an extra V atom in amorphous SiO2, charge +3, Fermi level at mid-gap, mean over cells' lowest sites
functional: r2SCAN+rVV10 on r2SCAN geometries
remark: not checked against measurements; a learned potential made the glass
solution energy (against bulk V): 4.98 eV
solution energy (against a free V atom): 0.06 eV